DFT results

HSE06 on r2SCAN geometries gives an O atom (bonded to 3 In; 2.55 Å from the defect) at interstitial H (charge -1; as a hydroxyl; nearest metals Zn at 2.3 Å, Zn at 2.6 Å, In at 2.9 Å, In at 3.0 Å and In at 3.3 Å) in amorphous InGaZnO4 of low density (5.24 g/cm³) (remark: such values missed their lab check; a learned potential made the glass; metals trap two of the electrons, and in HSE06 such forms are almost never as stable as charge +1; the sign means little, as η is near 1) a quadrupole coupling C_Q of ¹⁷O of 4.85 MHz.